Computed values

A V_Nb^{0} center (site 2 of 2) in Hf2TaNb3C6 (hafnium tantalum niobium carbide) (space group No. 164) (48-atom cell) was studied in GGA-PBEsol, where its density of states N(E) averaged over approximately E_F ± 0.4 eV equals 0.285 states/eV per atom.
The (11-20) face of BaPd2Ge (barium palladium germanide) (space group No. 194) (10.9 Å film) was studied in vdW-DF3-opt1 (remark: doubtful: it includes the strain energy of another functional's geometry), where its surface energy γ equals 0.98 J/m^2.